With RPBE at r²SCAN's lattice, we obtain for the (B_Mg + Al_Mg) complex in rock-salt MgO (defect charge +2, Cs point symmetry) a mean distance from B to 3 O neighbours (for the defect's B, 78-site cell, one k-point) of 1.417 Å and a mean distance from Al to 4 O neighbours (for the defect's Al, 78-site cell, one k-point) of 1.955 Å.